Computed values

C9H14N4O (P-1); DFT-HSE06; calculated electronic band gap 5.04 eV